DFT results

Formula; Symmetry; System; Theory; Remark; Result
Ni₃Si; Pm3̄m; bound F–vacancy pair, with the vacancy on the Ni site,, F coordination: 1 Si + 2 Ni; DFT-r2SCAN; -; "vibrational energy ħω of F in the fixed host (lowest of three modes) 27 meV; vibrational energy ħω of F in the fixed host (middle of three modes) 39 meV; vibrational energy ħω of F in the fixed host (highest of three modes) 43 meV"
the gas-phase dissociation SeO2Cl2⁻ → SeOCl2 + O⁻; -; -; ωB97M-V//ωB97X-D3(BJ); not checked against measurements; dissociation energy at 0 K 4.26 eV
the reaction IrCp(CO)2(g) + 1/2 H2(g) → Ir(s) + CpH(g) + 2 CO(g); -; -; ωB97M(2) with measured sublimation enthalpies; the same calculation in ωB97M-V missed its lab check; reaction enthalpy at 298 K 1.57 eV
HfO₂; Pca2₁; vacancy on the O sublattice, O site with 4 Hf ligands, mean bond length 2.18 Å, net spin moment 0 μB when the charge is +2 and 1 μB when it is +1, metastable geometry at charge +1; HISS; -; "mass-weighted displacement ΔQ between the charge states (+2/+1) 5.25 amu^½ Å; largest displacement of an atom between the charge states (+2/+1) 0.29 Å"
bare W(110) slab; -; "Mo(CO)6 adsorbed on a full inhibitor layer of butanal (bound by butanal → C4H7O* + ½ H2; 4.0 per nm²), A = 1.48 nm² per cell"; r2SCAN+rVV10; not checked against measurements; molecular adsorption energy (negative if bound) -0.40 eV
the gas-phase dissociative electron attachment e⁻ + IF7 → IF6⁻ + F; -; -; PBE0-D3(BJ)//ωB97X-D3(BJ); not checked against measurements; thermochemical threshold energy at 0 K -3.83 eV
SiCl₂* dissociation to SiCl* + Cl* at the (321) surface of molybdenum; -; -; RPBE//rev-vdW-DF2; "no saddle, as the path falls straight to the products; a reactant or product has no intact minimum; further bonds break past the saddle"; energy of the proposed path's top relative to the gas-phase reactant -2.99 eV
a regular O atom near the interface of amorphous HfO2 on amorphous In3GaZn2O8; -; 0.1 Å into the amorphous HfO2 from interface 2, total charge +1, reaction: O-H → H on another O, sought towards the channel's middle; HISS + transition-state theory with a kT/h prefactor; "one path at one site in one model; an end point may not be fully relaxed; may include a change elsewhere in the stack; not checked against measurements"; "log10 of the zero-point-corrected forward rate per second (at 125 °C) 10.1; log10 of the zero-point-corrected forward rate per second (at 400 °C) 11.5; log10 of the zero-point-corrected reverse rate per second (at 125 °C) 2.1; log10 of the zero-point-corrected reverse rate per second (at 400 °C) 6.7"